r²SCAN+rVV10 predicts that Cl substituting for Al at the coincidence interface of NiAl(110) with two sheets of graphene (substituting on the most open Al site, one solute atom per 1.04 nm², matched at 9:20 surface cells, rotated by 30°, graphene strained by 0.8% and -1.2%) (remark: not checked against measurements; an idealized interface, with no sites tried inside the graphene; the solute relaxes over 1 Å off that site) has a segregation energy from a substitutional site in bulk NiAl (negative if bound) of -3.33 eV.